compound	space group	case	method	local magnetic moment on Ge [μB]	relaxation volume [Å³]	shortest Ge-Al interatomic distance [angstrom]	shortest Ge-Ta interatomic distance [angstrom]
Ta$_2$AlC	P6$_3$/mmc	germanium interstitial (Ge$_{i}$)	DFT-r2SCAN	0	11.9	2.35	2.79